Calculated properties

Calculations on Ba2MgPt4Ga3 in P-4m2 with r2SCAN yield a Ba 5d contribution to N(EF) in states per eV per Ba atom of 0.46, a Pt 5d contribution to N(EF) in states per eV per Pt atom of 0.30, a Ga 4s contribution to N(EF) in states per eV per Ga atom of 0.097 and a Ga 4p contribution to N(EF) in states per eV per Ga atom of 0.49. Calculations on C14 Laves phase SmRe2 with r2SCAN yield an absorption cross section per unit volume of a small sphere in water from 400 to 700 nm of 12 μm²/μm³ and an absorption cross section per unit volume of a small sphere in water from 700 to 1350 nm of 3.2 μm²/μm³. Calculations on Pd5Pt6Cu in Immm with r2SCAN yield a shortest Pd–Pt bond length of 2.70 angstrom, a shortest Pd–Cu bond length of 2.71 angstrom, a minimum Pd–Pd interatomic distance of 2.74 angstrom and a minimum Pt–Pt interatomic distance of 2.74 angstrom. With r2SCAN, we obtain for PdCuAu6 in P4/mmm a Pd 4d contribution to N(EF) in states per eV per Pd atom of 0.24, a Cu 3d contribution to N(EF) in states per eV per Cu atom of 0.067 and an Au 5d contribution to N(EF) in states per eV per Au atom of 0.11. With r2SCAN, we obtain for Ca3AuIn3Si2 in P-62m a wavelength of the reflectance dip of 670 nm and a minimum reflectance of the dip of 53 %. Calculations on Ca2CuAg in P4/mmm with r2SCAN yield a hyperbolic spectral bandwidth Δ(ħω) of 0.00 eV and an avg. Im ε_inter for λ from 800 to 2500 nm of 4.8. With r2SCAN+U, we obtain for Mn3FeO8 in P63mc an electron density-of-states effective mass of 7.9 m_0, a Nc at 300 K of 5.6e+20 per cm³, an energy separation to the next conduction band of the same spin of 0.07 eV, an exchange splitting between the conduction band minima of the two spin channels of 0.90 eV, a hole effective mass of 14 m_0 and a density-of-states mass md* for holes of 12 m_0. With r2SCAN, we obtain for Ti2Fe2Co2InGa in P-4m2 a shear modulus of elasticity of 84.1 GPa, a modulus of elasticity in tension of 210 GPa, a Poisson's ratio of 0.25, a crystal density of 7.88 g cm⁻³, an incompressibility K of 139 GPa and an A^U of 0.46.